We ran HSE06 on r2SCAN geometries on a Zn atom (bonded to 4 O; 3.99 Å from the defect) at interstitial H (charge -1; as a hydroxyl; nearest metals Zn at 2.4 Å, Zn at 2.5 Å, Zn at 2.7 Å, Zn at 2.8 Å and In at 2.8 Å) in amorphous In-Zn-O with In:Zn = 1:5 (remark: such values missed their lab check; a learned potential made the glass; it may ionize in a larger cell; metals trap two of the electrons, and in HSE06 such forms are almost never as stable as charge +1; includes a lasting rearrangement of the glass) and found that its QCC C_Q for Zn-67 is 25.1 MHz.
When Mo on Al's site in α-Al2O3 in R-3c (charge +1, spin 1, about C1 symmetry, nucleus: Mo with 6 O at 1.94 to 2.05 Å, part of the defect and with the most spin) is calculated with DD-PBE0 on HSE06 geometries, the N↑ − N↓ in the atom's Voronoi cell is 1.591 electrons.
We ran hybrid DFT (HSE06) on C on Ge's site next to S on Ge's site in diamond-cubic Ge in Fd-3m (in its lowest form at each charge) and found that its trap level Et − Ev (+1/0) is 0.24 eV, its pressure coefficient of the (+1/0) transition level relative to the valence band maximum is -7 meV/GPa and its d[EC − ε(+1/0)]/dP is 58 meV/GPa.
When a Ta atom (in a molecule with no bond to the surface; bonded to 5 N) of intact adsorbed Ta(NMe2)5 on clean NiAl(110) (areal coverage of 1.08 per square nanometer) is calculated with PBEsol ΔSCF on r2SCAN+rVV10 geometries (remark: its lab check passed, but had no case like this; its calibration, in a metal, may not carry over; a charge-transfer final state, so the main line may lie higher; less sure for a transition metal in a compound), the binding energy of the Ta 4f7/2 photoemission line (zero at the Fermi level, calibrated using one measured line) is 23.81 eV.
When Fe on Al's site in Ga3AlP4 in P-43m (an ordered alloy) is calculated with DD-RSH-CAM (remark: this method missed its lab check), the highest stable charge state is 0.00 e and the q_min (lowest stable charge state) is -1 e.
We ran DFT (r2SCAN) on P21/c HfO2 with N and F substituting for 1.56% and 1.56% of the anions respectively (supercell of Hf32O62NF, σij = 0 for all components) (remark: not checked against measurements) and found that its E − E_Pca2_1 is -65.0 meV per formula unit.
When an Ir-on-Sc substitution in ordered Sc0.125Al0.875N in Cm (chemically ordered alloy) is calculated with r2SCAN with HSE06 band edges (remark: spin-orbit coupling matters here, and is left out; less sure for a partly filled d or f shell; a charge may not be stable; an unsure finite-size correction; the host's gap may be too narrow), the trap level Et − Ev (−2/−3) is 5.17 eV, the trap depth Ec − Et (−2/−3) is 0.18 eV, the trap level Et − Ev (−3/−4) is 5.34 eV and the trap depth Ec − Et (−3/−4) is 0.01 eV.
When the reaction B2H6(g) → BH3* + BH3* (dissociative adsorption; the two halves go to opposite ends of two neighbouring dimers) at whichever two nearby dimer atoms give the lowest path (bare Si and bare Si) on clean Si(001)-(2×1) (2.36 nm² slab cell) is calculated with HSE06-D3(BJ)//r2SCAN+rVV10 (remark: r2SCAN+rVV10 missed its lab check on barriers), the relative energy of the transition state (zero = separated reactants) is -0.31 eV.
We ran DFT (r2SCAN) on volume diffusion of indium in ruthenium (remark: this method missed its lab check) and found that its Arrhenius activation energy for diffusion, including any point-defect formation term is 4.77 eV.
We ran hybrid DFT (HSE06) on oxygen interstitial (O_i) in a-In-Ga-Zn-O with In:Ga:Zn = 1:4:1 (where, in charge state 0, a peroxide bond joins an O lying 1.94 Å from Ga and 2.22 Å from In to an O lying 1.93 and 2.27 Å from two Ga atoms) (remark: a learned potential made the glass; not checked against measurements, and a related check on crystals missed; the RPA puts such levels lower in energy; one site in one model) and found that its trap depth Ec − Et (0/−2) is 1.68 eV.
We ran optB88-vdW//rev-vdW-DF2 on HCOOH(ad) → COOH(ad) + H(ad) on EtCp/Ir(111) (EtCp precoverage 1.2 × 10¹⁴ cm⁻²) (simulation cell of 1.61 nm² in the surface plane) (remark: the same calculation in rev-vdW-DF2 missed its lab check on clean surfaces' barriers; any barrier to entering the layer is left out) and found that its ETS relative to the gas-phase reactant is -0.05 eV.
We ran DFT (r2SCAN) on vacancy-assisted Sc migration in HfN in Fm-3m (Hf-site substitutional–vacancy pair, vacancy also on the Hf site) (remark: not checked against measurements; activation energies built on it missed their lab check) and found that its migration barrier in all three dimensions is 4.71 eV and its highest saddle-point energy for solute jumps, relative to the most stable solute–vacancy pair is 4.02 eV.
We ran r2SCAN+rVV10 on a loss peak (mostly the O-H stretch of OH bonded to Ga) in the infrared difference spectrum (after less before, reacting groups only, field normal to the surface, 20 cm-1 line width) of the step O-H* + O-ZnEt* → (O)2Zn* + C2H6 (earlier: ZnEt2 binds at O-H and loses Et as C2H6) on amorphous InGaZnO4 surface model (OH coverage = 6.9 nm⁻²) (lateral cell size 1.2 nm²) (remark: not checked against measurements; one small patch, and a learned potential made the glass; the product may have lower forms) and found that its IR intensity loss per cell (equivalent single line of the same peak height) is 5.2 km/mol.
When the band of the bend of OH bonded to Hf (mixed with the torsion of OH bonded to Si; one mode per cell) at the reacting site after the step Hf-O-H* + ZrCl4 → Hf-O-ZrCl3* + HCl (earlier: HfCl4 binds at O-H and loses Cl as HCl, then H2O replaces the grafted group's Cl with OH, releasing HCl (three times)) on α-cristobalite SiO2(101) with a single-silanol density of 4.9 nm⁻² (lateral cell size 1.6 nm²) is calculated with rev-vdW-DF2 (remark: such values missed their lab check in r2SCAN+rVV10; the product may have lower forms), the harmonic wavenumber is 468 cm⁻¹.
We ran DFT (r2SCAN) on an H atom (neighbours In at 1.89 Å (which has 4 O), In at 2.07 Å (6 O); nearest O at 2.52 and 2.53 Å) at an O vacancy holding two H (charge 0; as two H on metals; the missing O was bonded to 2 In and 2 Zn; nearest metals Zn at 2.0 Å, In at 2.1 Å, Zn at 2.5 Å, In at 2.7 Å and In at 3.4 Å) in amorphous In-Zn-O with In:Zn = 1:1 (remark: such values missed their lab check, which had only other elements; a learned potential made the glass; the structure isn't a minimum in HSE06) and found that its ²H QCC (C_Q) is 0.037 MHz and its electric-field-gradient (EFG) asymmetry η is 0.86.
When an extra Bi atom in amorphous La2O3 (charge +2, Fermi level at mid-gap, mean over cells' lowest sites) is calculated with HSE06 on r2SCAN geometries (remark: not checked against measurements; a learned potential made the glass; an electronic state is unsure; the glass settled further in some cells; this method may prefer other sites), the dissolution energy with respect to a free Bi atom is -1.89 eV.
When inward diffusion of F at the Al-terminated Al3Ti(110) surface (the most weakly bound atom of an adsorbed layer of 5.7 F atoms/nm² (4 per cell), with the others left on the surface, from its most stable site on the surface to that up to 2.15 Å deep) is calculated with rev-vdW-DF2 + harmonic transition-state theory (remark: not checked against measurements; a lower route may have been missed), the log₁₀ k (T = 200 °C, k in s⁻¹) is -17.7, the log₁₀ k (T = 300 °C, k in s⁻¹) is -12.4 and the log₁₀ k (T = 400 °C, k in s⁻¹) is -8.6.
We ran DFT (r2SCAN) on a N-on-O substitution in ordered Mg0.5Zn0.5O in Pmc21 (ordered alloy, substitution at a 2a site surrounded by 2 magnesium and 2 zinc atoms, on average 1.98 Å away) (remark: the spin is unsure) and found that its on-site magnetic moment of N in the 0 charge state, integrated over the PAW sphere is 0.52 Bohr magnetons.
When Al on Si's site next to vanadium (V, which isn't a vacancy) on Si's site in 4H-SiC in P63mc (4H polytype, charge 0, on the Si site with 4 C at 1.89 to 1.90 Å and the Si site with 4 C at 1.88 to 1.89 Å, atom: V with 4 C at 1.88 to 1.94 Å, part of the defect) is calculated with PBEsol ΔSCF on r2SCAN geometries (remark: such values missed their lab check, which had only other elements; less sure, as charge may have moved towards the hole), the V 2p core-level binding-energy shift relative to vanadium (V) on the Si site at charge +1 is -0.47 eV.
We ran r2SCAN with semicore states on an In atom (bonded to 6 O at 2.04 to 2.44 Å) in amorphous oxide with a metal composition of In:Ga:Zn = 3:2:1 (melt-quench model no. 7, without defects) (remark: such values missed their lab check, which had only other elements; a learned potential made the glass) and found that its quadrupole coupling constant C_Q of ¹¹⁵In is -335 MHz.
When AlF3 + CH3SH → Al(CH3S)F2 + HF (gas-phase protonolysis) is calculated with ωB97X-D3(BJ), the change in entropy from reactants to products at 298 K and 1 bar is -3.0 J/(mol K) and the zero-point energy correction to the reaction enthalpy is 0.1 kJ mol⁻¹.
When an H atom (of a hydroxyl; nearest O at 0.967 and 2.26 Å; its O has In at 2.28 Å (which has 7 O), In at 2.35 Å (6 O), In at 2.58 Å (4 O)) at interstitial H (charge -1; as a hydroxyl; nearest metals In at 2.6 Å, In at 2.7 Å, In at 2.7 Å, In at 2.9 Å and In at 2.9 Å) in In2O3 in the amorphous phase is calculated with DFT (r2SCAN) (remark: such values missed their lab check, which had only other elements; a learned potential made the glass; metals trap two of the electrons, and in HSE06 such forms are almost never as stable as charge +1; includes a lasting rearrangement of the glass), the ²H QCC (C_Q) is 0.300 MHz and the electric-field-gradient (EFG) asymmetry η is 0.03.
When a Zr-on-Hf substitution complexed with a Ti-on-Hf substitution in monoclinic HfO2 (charge -2, spin 1, about C1 symmetry, nucleus: Zr with 7 O at 1.96 to 2.31 Å, part of the defect, 3.91 Å from the atom with the most spin) is calculated with hybrid DFT (HSE06), the N↑ − N↓ in the atom's Voronoi cell is 0.021 electrons, the atomic s spin population ρs (PAW sphere) is 0.002 electrons and the d-projected spin magnetization within the atom's PAW sphere is 0.017 electrons.
When gaseous Co(MeCp)(CO) (name: carbonyl(methylcyclopentadienyl)cobalt) is calculated with binary-encounter-Bethe (BEB) theory on G0W0 levels//ωB97X-D3(BJ) (remark: not checked against measurements), the total electron ionization cross section at 8 eV is 0.0784 Å², the total electron ionization cross section at 10 eV is 0.769 Å², the total electron ionization cross section at 12 eV is 1.64 Å², the total electron ionization cross section at 15 eV is 3.50 Å², the total electron ionization cross section at 20 eV is 7.69 Å² and the total electron ionization cross section at 30 eV is 14.2 Å².